Calculated properties

We ran r2SCAN+rVV10 on a shorted capacitor of polar (Pca21) Hf0.5Zr0.5O2 (001) between N-ended HfN(111) electrodes (8 cation planes thick, ordered alloy, rock-salt HfN strained to fit the film, abrupt single-domain model, polarization counted from cubic fluorite) (remark: the same calculation in HSE06 missed its lab check; the electrode is strained by up to 5.3%; an electrode reconstructed; sensitive to spin) and found that its n-type Schottky barrier with polarisation pointing away from the interface is 1.30 eV, its electron barrier Φe at the interface with positive bound polarization charge is 0.55 eV, its hole Schottky barrier height with polarization pointing away from the interface is 3.27 eV and its Φp (P pointing toward the interface) is 4.02 eV.
We ran r2SCAN with a full core hole on an O atom (of a hydroxyl; neighbours Ga at 2.01 Å (which has 5 O), Ga at 2.12 Å (6 O), In at 2.26 Å (5 O); H at 0.989 Å; 0.99 Å from the defect) at interstitial H (charge +1; as a hydroxyl; nearest metals Ga at 2.4 Å, Ga at 2.5 Å, Ga at 2.6 Å, Ga at 2.6 Å and In at 2.7 Å) in amorphous oxide with a metal composition of In:Ga:Zn = 1:4:1 (spectrum broadened by 1 eV, photon energies calibrated using the experimental ZnO peak) (remark: not checked against measurements; a learned potential made the glass) and found that its O K-edge σ_abs at peak 1 of 2 is 1.32 Mb and its σ_peak (O K-edge, 2nd of 2 peaks) is 0.89 Mb.
When outward diffusion of O at the W(110) surface (the most weakly bound atom of an adsorbed layer of 10.5 O atoms/nm² (6 per cell), with the others left on the surface, from its most stable site 2.15 to 4.3 Å deep to that up to 2.15 Å deep) is calculated with BEEF-vdW on rescaled rev-vdW-DF2 geometries (remark: not checked against measurements; not the effective barrier, as the route passes a lower minimum that would trap the atom), the ETS − EIS without zero-point energy is 0.68 eV.
We ran PBEsol on rescaled r2SCAN geometries on (111) cleavage through a layer of substitutional Ta on Ir sites in Ir (Fm-3m) (1 Ta per 4 primitive in-plane unit cells (planar density 3.91 × 10¹⁴ cm⁻²), electrically neutral cell, fracture plane between layers initially 2.22 Å apart) (remark: the same calculation in r2SCAN missed its lab check) and found that its segregation energy per Ta atom from the bulk to the relaxed fracture surface (negative for an embrittler) is 0.31 eV and its relative change in relaxed W_sep vs. the pure crystal is 3.6 %.
We ran r2SCAN on HSE06 geometries on the tungsten–strontium complex (WHf–SrHf) in monoclinic HfO₂ (charge -2, spin 1, about C1 symmetry, nucleus: Hf with 7 O at 2.06 to 2.26 Å, 3.4 Å from the atom with the most spin) and found that its ∫(ρ↑ − ρ↓) dV over the atom's Voronoi cell is 0.005 electrons.
We ran DFT (PBEsol) on Si_1 on clean InP(110) (remark: the same calculation in r2SCAN+rVV10 missed its lab check on barriers; the adatom is metastable, as it's lower once it enters or rearranges the surface) and found that its activation energy for adatom hopping along the easiest direction is 0.698 eV and its hopping diffusion barrier along the second easiest direction is 0.811 eV.
We ran r2SCAN+rVV10 on the band of the antisymmetric deformation of CH3 bonded to C (mixed with the scissor of CH2 bonded to C and N; 2 modes per cell) at the reacting site before the step O-Hf(NEtMe)(OH)2* + H2O → O-Hf(OH)3* + HNEtMe (earlier: Hf(NEtMe)4 binds at O-H and loses NEtMe as HNEtMe, then H2O replaces the grafted group's NEtMe with OH, releasing HNEtMe (twice)) on α-cristobalite SiO2(101) with 4.9 single silanols per nm² (1.6 nm² cell) (remark: such values missed their lab check in r2SCAN+rVV10) and found that its mean harmonic wavenumber weighted by IR intensity is 1484 1/cm and its ω_harm (D in place of H) is 1077 1/cm.
When the band of the symmetric C-H stretch of CH3 bonded to Si (one mode per cell) at the reacting site after the step SiMe3* → SiMe2* + Me* (earlier: SiMe3(NMe2) dissociates at its bond to NMe2) on clean Ru(0001) (lateral cell size 1.0 nm²) is calculated with rev-vdW-DF2 (remark: the product may have lower forms), the d_avg of the bonds involved in the stretching mode is 1.103 Å.
We ran HSE06 ΔSCF on r2SCAN+rVV10 geometries on an F atom (in FN; bonded to N) of reacted NF3 (split into FN (on As and Ga) and 2 × F (on Ga)) on GaAs(110) (clean surface) (0.74 nm⁻² coverage) (remark: not checked against measurements; other products may be lower; less sure, as electrons probably drifted into a level that the hole pulls down) and found that its EB(F 1s) − EB(F 1s, F bonded to N in NF₃ gas) is -4.82 eV.
We ran ωB97M-V/C-PCM//B3LYP-D4 on the aqueous SiF₃-OSiH₃ + OH⁻ reaction (Si–O cleavage, SiO₂ cluster model) (4 additional explicit H₂O, etchant at 1 mol L⁻¹, associative reaction path) (remark: this method missed its lab check; no saddle was found, so a constrained structure stands in for it; in ωB97M-V/SMD it lies below a neighboring minimum, so is no barrier from that side) and found that its free energy of TS1 (Si–O formation with H transfer) relative to the isolated reactants at 25 °C is 33.6 kJ mol⁻¹.
When an O atom (bonded to 3 Ga; 3.10 Å from the defect) at an O vacancy holding two H (charge +2; as one H on metal and a hydroxyl; the missing O was bonded to 1 In and 2 Ga; nearest metals Ga at 1.8 Å, In at 2.2 Å, Ga at 2.5 Å, Ga at 3.4 Å and Ga at 3.8 Å) in amorphous In-Ga-Zn oxide (In:Ga:Zn = 2:3:1) is calculated with HSE06 on r2SCAN geometries (remark: such values missed their lab check; a learned potential made the glass), the ¹⁷O NMR quadrupolar coupling parameter C_Q is 5.56 MHz.
When Zn_4/F-TiN(111) (full F layer on the next N sites) (most favorable lying-down configuration) is calculated with r2SCAN+rVV10 (remark: an idealized termination), the r_min(Zn-Zn) within the cluster is 2.62 Å, the nearest-neighbor distance to a surface F atom is 3.21 Å, the Σq_Bader over the cluster atoms is 0.13 e, the sum of the Hirshfeld spin moments of the cluster atoms is 0.0 Bohr magnetons and the adhesion energy of the cluster to the support, without cluster relaxation energy (positive = attractive) is 0.55 eV.
We ran r2SCAN molecular dynamics on the recoil ejection of CuH from the surface of initially bare Cu(111), then modified (added H: 13.7 per nm²) (kick along the outward normal to the group CuH as a whole with ligands that it shared with its neighbours, which has 9 Cu-Cu, 2 Cu-H and 2 H-Cu bonds to the surface and whose Cu lies 0.79 Å below the highest atom, 0.66 nm² cell at 0 K, one trajectory after a recoil of 5.716 eV) and found that its ΔE_pot(t = 13.95 fs) is 0.29 eV, its ΔE_pot(t = 26.97 fs) is 0.90 eV, its ΔE_pot(t = 40.17 fs) is 1.69 eV, its ΔE_pot(t = 55.57 fs) is 2.67 eV, its ΔE_pot(t = 73.17 fs) is 3.74 eV and its ΔE_pot(t = 99.57 fs) is 4.68 eV.
We ran HSE06 hybrid DFT on interstitial tungsten (Wᵢ) in corundum (Al₂O₃) (charge +2, spin 1, about S6 symmetry, nucleus: W with 6 O at 2.08 Å and 2 Al at 2.31 Å, part of the defect and with the most spin) (remark: transition-metal guests' couplings missed their lab check; much of the isotropic part may be the PAW potential's error; the PAW potential made test molecules' isotropic parts too large; the orbital term is left out, and may be large; the isotropic part lacks core polarization; in a test radical the isotropic part was over 25% off the all-electron value) and found that its ¹⁸³W A-tensor principal component with the smallest absolute value is -190 MHz, its ¹⁸³W hyperfine tensor principal value of intermediate magnitude is -190 MHz and its largest-magnitude ¹⁸³W HFC principal component is -220 MHz.
When an O atom (bonded to 2 Ga and 1 Zn; 2.80 Å from the defect) at interstitial H (charge -1; as H on metal; nearest metals Ga at 1.6 Å, Zn at 2.9 Å, Zn at 3.1 Å, Ga at 3.2 Å and Zn at 3.4 Å) in a-Ga-Zn-O (cation ratio Ga:Zn = 1:2) is calculated with HSE06 on r2SCAN geometries (remark: such values missed their lab check; a learned potential made the glass; usually not the lowest form at this charge), the ¹⁷O NMR quadrupolar coupling parameter C_Q is 4.96 MHz.
When a Ga atom (bonded to 3 C, and to O of the surface) of intact adsorbed GaMe3 on bare anatase TiO2(101) (coverage 0.86 per nm²) is calculated with PBEsol ΔSCF on r2SCAN+rVV10 geometries (remark: its lab check passed, but had no case like this; its calibration, in a metal, may not carry over), the Ga 2p3/2 binding energy (referenced to the vacuum level of the adsorbate-free surface, calibrated to one measured line) is 1121.24 eV.
When a Ga atom (bonded to 5 O at 1.86 to 2.04 Å) (the lower in coupling of 2 such) in a-Ga-Zn-O (cation ratio Ga:Zn = 5:1) (pristine structure from quench run 8) is calculated with r2SCAN meta-GGA (remark: such values missed their lab check; a learned potential made the glass; the sign means little, as η is near 1), the gallium-71 quadrupolar coupling C_Q is -16.2 MHz and the quadrupole asymmetry parameter η is 0.97.
When cleavage along the (10-10) plane of Ni₂Al₃ (P-3m1) (D513 structure, cut between atomic planes 1.16 Å apart, with Al outermost on one side and Ni and Al on the other, reconstructed in a cell of 6.30 × 6.30 Å at 101°) is calculated with r2SCAN+rVV10 on r2SCAN geometries (remark: not checked against measurements), the relaxed cleavage energy (sum over both faces, most stable structure found in r2SCAN) is 4.23 J/m^2.
We ran DD-PBE0 on HSE06 geometries on a copper substitutional (CuGe) in diamond-cubic Ge (at the measured lattice, charge -1, spin 1, about C3v symmetry, nucleus: Ge with 1 Cu at 2.35 Å and 3 Ge at 2.44 to 2.46 Å, 2.35 Å from the atom with the most spin, mean of 3 alike) (remark: the ground state is unsure; probably depends on the cell's size; sensitive to the k-mesh; the isotropic part lacks core polarization) and found that its a_iso(⁷³Ge) is -25.0 MHz and its ⁷³Ge axial hyperfine parameter b (defined by A∥ = a + 2b) is -3.66 MHz.
When an O atom (neighbours Ga at 1.86 Å (which has 3 O), Zn at 1.93 Å (5 O), Zn at 1.99 Å (4 O); 3.92 Å from the defect) at an O vacancy holding one H (charge 0; as H on metal; the missing O was bonded to 2 Ga and 2 Zn; nearest metals Ga at 1.8 Å, Ga at 2.1 Å, Zn at 2.5 Å, Zn at 2.9 Å and Zn at 2.9 Å) in amorphous oxide with a metal composition of In:Ga:Zn = 1:3:6 is calculated with r2SCAN meta-GGA (remark: a learned potential made the glass; this form is never the stable one in HSE06), the s-orbital spin population in the atom's PAW sphere is 0.007 electrons and the spin-up minus spin-down p occupancy of the atom's PAW sphere is 0.073 electrons.
We ran HSE06 on r2SCAN geometries on an In atom (with a share of the trapped electrons; neighbours O at 2.07, 2.18, 2.28 and 2.38 Å; nearest metal Ga at 2.72 Å; 1.48 Å from the defect) at an O vacancy holding one H (charge -1; as H on metal; the missing O was bonded to 1 In and 3 Ga; nearest metals In at 1.5 Å, Ga at 1.7 Å, Ga at 2.1 Å, Ga at 2.7 Å and Ga at 3.0 Å) in a-In-Ga-O (cation ratio In:Ga = 1:1) (remark: such values missed their lab check, which had only other elements; a learned potential made the glass; metals trap two of the electrons, and in HSE06 such forms are almost never as stable as charge +1; includes a lasting rearrangement of the glass) and found that its C_Q(¹¹⁵In) is -425 MHz and its quadrupole asymmetry parameter η is 0.70.
When a Si atom (in Cl5Si2; bonded to 2 Cl and Si, and to O of the surface) of the adsorbed product of the step O-H* + Si2Cl6 → O-Si(SiCl3)Cl2* + HCl (SiCl3 = trichlorosilyl) on Si₀.₅Ge₀.₅(100) passivated with OH on the Si end and H on the Ge end of every dimer, switching sides from one dimer to the next in the row (0.82 nm⁻² coverage) is calculated with HSE06 ΔSCF on r2SCAN+rVV10 geometries (remark: its lab check passed, but had no case like this; one random arrangement of the alloy; the product may have lower forms), the Si 2p3/2 binding energy (referenced to the vacuum level of the adsorbate-free surface, calibrated to one measured line) is 107.45 eV and the EB(Si 2p3/2) − EB(substrate Si 2p3/2) is 3.71 eV.
We ran r2SCAN+rVV10 on an isolated Ru adatom at the A step of stepped Re(0001) (square microfacet) (remark: this method missed its lab check on barriers) and found that its Ea for hopping on the upper terrace is 0.598 eV, its Ed for hopping along the lower side of the step edge is 1.181 eV, its step-edge crossing barrier for a downward hop, referenced to the adatom at the upper edge is 1.083 eV, its ΔEES for the hopping mechanism, ETS(descent) − ETS(terrace) is 0.303 eV, its energy barrier for an adatom at the upper step edge to descend by exchange with a step-edge atom is 0.803 eV and its ES barrier for descent by exchange, E_saddle(step) − E_saddle(terrace) is 0.024 eV.
When a Cl atom (bonded to Mo, and to Si of the surface) of intact adsorbed MoO2Cl2 on bare (100)-oriented silicon surface with asymmetric dimers in a primitive (2×2) pattern (0.85 nm⁻² coverage) is calculated with r2SCAN ΔSCF on r2SCAN+rVV10 geometries (remark: not checked against measurements; at best metastable, as a reacted form is lower), the EB(Cl 2p3/2) − EB(Cl 2p3/2, Cl bonded to Mo in MoO₂Cl₂ gas) is -1.75 eV, the Cl 2p3/2 BE shift, initial-state part (reference: Cl bonded to Mo in gas-phase MoO₂Cl₂) is 0.53 eV and the final-state component ΔE_final of the Cl 2p3/2 shift from Cl bonded to Mo in MoO₂Cl₂ gas is -2.28 eV.